formula & symmetry & case & theory & remark & result \\
\hline
gaseous HfHCl2⁻ & - & singlet, anion of: dichlorohydridohafnium & ωB97M-V//ωB97X-D3(BJ) & - & electronic energy of the triplet state with respect to the singlet state 0.25 eV \\
SiH3F* dissociation to SiH2F* + H* on Ni-terminated δ-Ni2Si(100) (cell axes ordered b < a < c) & - & - & RPBE//rev-vdW-DF2 & not checked against measurements & reaction energy with each species adsorbed separately -0.31 eV \\
diamond cubic Si & Fd-3m & interstitial Fe, charge 0, spin 1, about Td symmetry, nucleus: Si with 4 Si at 2.35 to 2.36 Å, 4.52 Å from the atom with the most spin, mean of 12 alike & DD-PBE0 on HSE06 geometries & - & spin-up minus spin-down electron count in the atom's Voronoi cell 0.003 electrons \\
HfO2 (polar orthorhombic Pca2₁) doped with Nd on 6.25% of the cation sublattice and charge-balanced by vacancies on 1.56% of O sites & - & (001) film, -2% biaxial strain, one Hf30Nd2O63 SQS & r²SCAN+rVV10 & - & density 10.528 g/cm^3; ω_eff of the polar phonons 314 cm-1 \\
4H-SiC & P63mc & C on Si's site next to Cl on C's site, 4H polytype, charge +1, on the C site with 4 Si at 1.88 to 1.90 Å and the Si site with 4 C at 1.88 to 1.89 Å, atom: C with 3 C at 1.61 to 1.62 Å, part of the defect & r2SCAN & - & QTAIM atomic charge of C in the ground state -0.31 e \\
H at the (21-31) twin boundary in hcp Ru & - & one solute atom per 0.93 nm² & RPBE & only its sign in r2SCAN was checked against measurements & Rice-Wang change in work of separation per solute atom, solute left in its as-cleaved position (negative if embrittling) -0.51 eV \\
Si2N2O & Cmc21 & C on N's site next to C on N's site, charge +1, spin 1/2, about C1 symmetry, nucleus: O with 2 Si at 1.59 to 1.63 Å, 2.77 Å from the atom with the most spin & HSE06 & this charge is never the stable one & ¹⁷O Fermi contact term -26.3 MHz; ¹⁷O anisotropic hfi parameter (A∥ − a)/2 -3.84 MHz; quadrupolar coupling constant χ of oxygen-17 -4.88 MHz; EFG asymmetry parameter η 0.22; spin-up minus spin-down electron count in the atom's Voronoi cell 0.026 electrons; local s-channel spin population (PAW-sphere projection) 0.003 electrons \\
cobalt monosilicide (CoSi) & P213 & suspended (100)-oriented film, 1.75 nm in thickness,, 32 atomic layers, both surfaces Co/Si-terminated and cut 0.87 Å above the next Co/Si plane, T = 300 K, transport along the higher-conductivity in-plane <100> direction, projected onto atomic spheres & r2SCAN & magnetic here, unlike the bulk, perhaps spuriously; functionals differ widely on its moments & proportion of the total ballistic conductance G_bal in atomic plane 13 from the top (a plane of cobalt) 2.6 %; proportion of the total ballistic conductance G_bal in atomic plane 14 from the top (a plane of silicon) 0.2 %; proportion of the total ballistic conductance G_bal in atomic plane 15 from the top (a plane of silicon) 0.1 %; proportion of the total ballistic conductance G_bal in atomic plane 16 from the top (a plane of cobalt) 3.0 %; proportion of the total ballistic conductance G_bal in atomic plane 17 from the top (a plane of cobalt) 3.0 %; proportion of the total ballistic conductance G_bal in atomic plane 18 from the top (a plane of silicon) 0.2 % \\
dissociation of adsorbed CH2CHC into CH2CC* and H* on Al-terminated Al3Ti(110) & - & - & harmonic transition-state theory on rev-vdW-DF2 & this method missed its lab check on barriers & log10(kf/s⁻¹) at 200 °C 2.6; log10(kf/s⁻¹) at 300 °C 4.6; log10(kf/s⁻¹) at 400 °C 5.9; log10(k_rev/s⁻¹) at 300 °C, per site at unit coverages 7.4 \\
amorphous form of InGaZnO4 & - & Ga atom (bonded to 5 O; 3.90 Å from the defect) at an O vacancy (charge 0; the missing O was bonded to 2 In, 1 Ga and 1 Zn; nearest metals Ga at 1.4 Å, In at 2.0 Å, Zn at 2.5 Å, In at 2.7 Å and Zn at 3.2 Å) & r2SCAN & such values missed their lab check; a learned potential made the glass; the sign means little, as η is near 1 & C_Q (e²qQ/h) of ⁷¹Ga -7.7 MHz; EFG asymmetry parameter η 0.91 \\
Nb-doped InGaZnO4 (R3m, 11.1% of Ga sites substituted, 1.4×10²¹ cm⁻³) & - & Ga and Zn on separate crystal planes, periodically arranged neutral dopants, cell fixed to the undoped r2SCAN one, site point group m, spin-orbit interaction omitted & HSE06 on r²SCAN geometries & not checked against measurements; another form is close in energy, and other methods may prefer it & mean energy of the majority-spin Nb d level in the conduction band (above the valence band edge) 5.39 eV; bottom of the majority-spin Nb d level in the conduction band (above the valence band edge) 5.12 eV; top of the majority-spin Nb d level in the conduction band (above the valence band edge) 5.70 eV; filling of the majority-spin Nb d level in the conduction band 0.0 %; share on Nb of the majority-spin Nb d level in the conduction band 61 % \\
the reaction SiCl3I* → SiCl3* + I* on Si-terminated CoSi2(111) & - & - & r²SCAN+rVV10//rev-vdW-DF2 & not checked against measurements & reaction energy with each species adsorbed separately -1.58 eV \\
AlMe2Cl adsorbed on a free monolayer of h-BN & - & coverage 0.74 × 10¹⁴ cm⁻², molecular state & RPBE-D3//r²SCAN+rVV10 & not checked against measurements; counts from the monomer, though the vapour can be largely dimers & energy of adsorption, negative when adsorption is favorable -0.49 eV \\
the gas-phase dissociation Ni(CO)(N2) → Ni(N2) + CO & - & - & r²SCAN-D4//ωB97X-D3(BJ) & not checked against measurements & ΔE_diss(0 K) 2.61 eV \\
gallium nitride (GaN) & F-43m & beryllium replacing gallium at the intrinsic stacking fault on the (111) plane, charge state -1 & PBEsol on r²SCAN geometries & not checked against measurements & dopant segregation energy at the site closest to the fault plane, taken from the side of the polar fault with the lower dopant energy, negative values meaning segregation is favored 0.098 eV; minimum segregation energy over sites near the planar fault, for the side of the polar fault on which the defect has the lower energy, negative if bound to the fault 0.004 eV \\
oxygen vacancy (V_O) in amorphous indium gallium zinc oxide with In:Ga:Zn = 2:1:2 & - & N = 161 atoms, sample 3, EF − E_CBM = 0, with respect to ½O2 & r2SCAN & a learned potential made the glass; not checked against measurements & lowest defect formation energy over all sites, charge state +2 1.81 eV; lowest defect formation energy over all sites, charge state 0 2.57 eV \\
reaction Ir(C2H4)2Cp(g) + 5/2 H2(g) → Ir(s) + 9/2 C2H4(g) & - & - & optB88-vdW//rev-vdW-DF2 & this method missed its lab check, putting depositions too far uphill & ΔE_elec of reaction -0.33 eV; reaction free energy ΔG(T = 200 °C, pi = 1 bar for each gas) -1.30 eV; reaction free energy ΔG(T = 300 °C, pi = 1 bar for each gas) -1.55 eV; reaction free energy ΔG(T = 400 °C, pi = 1 bar for each gas) -1.79 eV \\
isolated neutral Be–N atom pair & - & lowest state found, impact parameter b = 0, vs. Ecm & scalar-relativistic Hartree-Fock & not checked against measurements & distance of closest approach at 1000 eV 0.1705 Å; distance of closest approach at 3000 eV 0.0837 Å \\
gaseous CoI(CO)2 & - & name: dicarbonyliodocobalt & CCSD(T)//ωB97X-D3(BJ) & not checked against measurements; probably a little low, as the bonds to iodine come out too short & E(neutral) − E(anion) with both at the neutral equilibrium geometry 1.56 eV; vertical detachment energy of the anion 2.25 eV \\
single Ru atom on freestanding pristine monolayer WSe2 in the 1H phase & - & - & HSE06+rVV10 on r²SCAN+rVV10 geometries & not checked against measurements; assumes that the spin changes freely & ΔE‡ for passage through the sheet, relative to the landing site 1.77 eV \\
the reaction CCHCHO* + O* → CCHCO* + OH* on Cu(111) & - & - & optB88-vdW//rev-vdW-DF2 & not checked against measurements & reaction energy with each species adsorbed separately 0.29 eV \\
Mo(CH3C(O)CHC(CH2)O)* → Mo* + CH3C(O)CHC(CH2)O* on Mo(321) & - & - & harmonic transition-state theory on RPBE//rev-vdW-DF2 & - & log10(kf/s⁻¹) at 200 °C 0.2; log10(kf/s⁻¹) at 300 °C 2.4; log10(kf/s⁻¹) at 400 °C 3.9; log10(k_rev/s⁻¹) at 300 °C, per site at unit coverages 1.4 \\
(Y, Mo) co-doped monoclinic ZrO2 (P21/c) with 12.5% Y and 6.25% Mo on the cation sites & - & fully relaxed, single Zr26Y4Mo2O64 SQS & PBEsol & not checked against measurements & computed band gap Eg (counting any defect levels) 1.81 eV \\
(100) crystal plane of beta-phase ZrF4, as a surface & - & reaction Zr* + 4 F* + 2 PMe3(g) → Zr vacancy + ZrF4(PMe3)2(g) at a top Zr atom (originally bonded to 6 F), 1.54 nm² surface cell & HSE06-D3(BJ)//r²SCAN+rVV10 & not checked against measurements & ΔE_overall per atom removed 1.47 eV \\
Ni2Al3 & P-3m1 & hop of a host Ni atom into an adjacent Ni vacancy, 4.01 Å hop along (1, 1, 0) in fractional coordinates & LAK + a wind-force scattering model & the same calculation in r2SCAN missed its lab check; its sign is often wrong in transition metals; the jump passes through an intermediate minimum & wind effective charge–resistivity product K for current along the hop direction (negative if the atom is pushed with the electrons) -389 μΩ cm \\
reaction Ta(N(CH3)2)N* + H* → TaN* + HN(CH3)2* on N-terminated ε-TaN(10-11) & - & - & harmonic transition-state theory on optB88-vdW//rev-vdW-DF2 & the same calculation in rev-vdW-DF2 missed its lab check on barriers; the saddle is only one stage's, and another may be higher; a lower path, on which other bonds change too, may exist; DFT didn't follow the whole path & log10 of the forward reaction rate per site in s⁻¹ at unit coverages and 200 °C -14.0; log10 of the forward reaction rate per site in s⁻¹ at unit coverages and 300 °C -9.4; log10 of the forward reaction rate per site in s⁻¹ at unit coverages and 400 °C -6.1; log10(k_rev/s⁻¹) at 300 °C, per site at unit coverages 0.7 \\
isolated neutral O–Sr atom pair & - & most stable electronic state found within the spin-unrestricted approach & scalar-relativistic r²SCAN & - & N↑ − N↓ at 0.15 Å separation 2; N↑ − N↓ at 0.2 Å separation 2; N↑ − N↓ at 0.25 Å separation 2; N↑ − N↓ at 0.3 Å separation 2; N↑ − N↓ at 0.35 Å separation 2; N↑ − N↓ at 0.4 Å separation 0.00 \\
CaIn & Pm-3m & crystal structure from r2SCAN & HSE06 + Boltzmann transport with a constant mean free path & the same calculation in r2SCAN missed its lab check; the lattice has imaginary phonons at 295 K in one or more functionals; the mean Hall coefficient's sign depends on the scattering that is assumed & 295 K ordinary Hall coeff. (low field, − for electrons, + for holes) 0.812 ×10⁻¹⁰ m³/C \\
alpha-quartz SiO2 & P3221 & Al on Si's site next to interstitial F, charge +1, spin 1/2, about C1 symmetry, nucleus: Al with 4 O at 1.66 to 1.86 Å, part of the defect, 1.74 Å from the atom with the most spin & PBEsol on HSE06 geometries & a lower, rearranged state exists; HSE06, which gave the structure, may spread the hole too far; the isotropic part lacks core polarization & isotropic component of the aluminum-27 hyperfine interaction -20.1 MHz; ²⁷Al dipolar hyperfine coupling b (A∥ = a_iso + 2b) 0.55 MHz \\
Al(CH3CH(CH2)CH3)2I adsorbed on Al-terminated Al3Ta(110) & - & - & r²SCAN+rVV10//rev-vdW-DF2 & the same calculation in rev-vdW-DF2 missed its lab check on binding energies; some starts fell apart, so it may be short-lived & ΔG_ads (harmonic approximation, 200 °C, 10 Pa) -0.33 eV; ΔG_ads (harmonic approximation, 300 °C, 10 Pa) -0.03 eV; ΔG_ads (harmonic approximation, 400 °C, 10 Pa) 0.28 eV \\
the reaction RhO(cod)* → Rh(cod)* + O* on Rh(111) & - & cod: 1,5-cyclooctadiene & RPBE//rev-vdW-DF2 & this method puts whole depositions too far uphill & reaction energy with each species adsorbed separately -0.20 eV \\
Mo(OH) adsorbate on a Mo/Si-terminated (110) slab of tetragonal MoSi2 & - & - & rev-vdW-DF2 & this method missed its lab check & E_f [reference phases: Mo(s), H2O(g), H2(g)] 0.41 eV \\